amorphous InGaZnO4 (cooled at 270 K/ps), H atom (of a hydroxyl; nearest O at 0.966 and 2.48 Å; its O has Ga at 2.05 Å (which has 5 O), Ga at 2.10 Å (5 O), Zn at 2.18 Å (4 O)) at interstitial H (charge -1; as a hydroxyl; nearest metals Ga at 2.5 Å, Ga at 2.6 Å, Zn at 2.6 Å, Ga at 2.8 Å and Zn at 2.9 Å) by LAK on r²SCAN geometries (remark: such values missed their lab check, which had only other elements; a learned potential made the glass; it may ionize in a larger cell; metals trap two of the electrons, and in HSE06 such forms are almost never as stable as charge +1) => nuclear quadrupole coupling constant C_Q of ²H 0.301 MHz, η (EFG) 0.04